Calculations on BaCuTe2 (P2_1/c, no. 14) with hybrid DFT (HSE06) yield a calculated band gap of 0.00 eV.

With DFT (r2SCAN), we obtain for orthorhombic perovskite CaCoO3 (Pnma, no. 62) a mean atomic volume of 10.5 Å³/atom.

Calculations on BHMg2N2 (Imm2, no. 44) with DFT (r2SCAN) yield a mean atomic volume of 13.2 Å³/atom.

Calculations on Cs2InBi (Ibca) with hybrid DFT (HSE06) yield a calculated smallest direct band-gap energy E_g,dir of 0.61 eV.

Calculations on Fe2LuMn (R3m, no. 160) with DFT (r2SCAN) yield a largest local moment of 3.36 μ_B, a magnetisation μ_0M of 0.25 T, a magnitude of the spin polarisation of the Fermi-level density of states of 3 % and an energy by which FM order is favored over the best competing order of -41 meV per magnetic atom.

Calculations on Ba2GaRh4Sb (P-3m1, no. 164) with r2SCAN+rVV10 yield a total magnetic moment per atom of 0.00 μB per atom.

Calculations on MnO2Sr (P2_1/c, no. 14) with r2SCAN+U yield a largest local moment of 3.87 μ_B, a magnetisation μ_0M of 0.00 T and an energy by which FM order is favored over the best competing order of -145 meV per magnetic atom.

Calculations on F2Hg9O8 (P-1, no. 2) (without spin polarization) with r2SCAN+D4 yield a mass density of 10.03 g/cm3.

Calculations on AlLu3O6 (Cmc2_1, no. 36) with DFT (PBE) yield a mean atomic volume of 12.7 Å³/atom.

Calculations on Bi2Cd2S11Zr3 (P-3m1, no. 164) with r2SCAN+rVV10 yield a shear modulus of 23 GPa and a modulus of elasticity in tension of 57 GPa.

Calculations on As2Be2O7 (P-31m, no. 162) with r2SCAN+rVV10 yield a mass density of 3.81 g/cm3, an energy above the lowest-energy combination of other phases of 206 meV atom⁻¹ and a crystal binding energy relative to isolated atoms of 4.81 eV/atom.

Calculations on LuN2Ta (R3m, no. 160) with DFT (r2SCAN) yield a calculated band gap of 0.12 eV.

Calculations on MnPd2F6 (P21/c) with r2SCAN+U yield a largest local moment of 4.23 μ_B, a magnetisation μ_0M of 0.00 T and an energy by which FM order is favored over the best competing order of -89 meV per magnetic atom.

With DFT (r2SCAN), we obtain for F6HfMg (P4_2/m, no. 84) a mean atomic volume of 10.9 Å³/atom.

Calculations on Cl3Cu3I3Mo (R-3, no. 148) with r2SCAN+rVV10 yield a mean atomic volume of 27.8 Å³/atom.

Calculations on LaN (Fm-3m, no. 225) with PET-MAD, harmonic (on a structure that the potential relaxed and DFT didn't) yield a wavenumber of the lowest-lying q = 0 optical phonon computed with an ML potential (negative for an unstable mode) of 149 cm^-1, an ω_max(Γ) (MLIP, no LO-TO splitting) of 149 cm^-1, a phonon ω_min over cell-doubling q (ML potential, < 0 if imaginary) of 83 cm^-1, a frequency of the most unstable phonon mode with a machine-learned interatomic potential (negative, or 0 if all modes are stable) of 0 cm^-1, a maximum phonon frequency (machine-learning potential) of 467 cm^-1 and an average phonon frequency from a machine-learning interatomic potential of 205 cm^-1.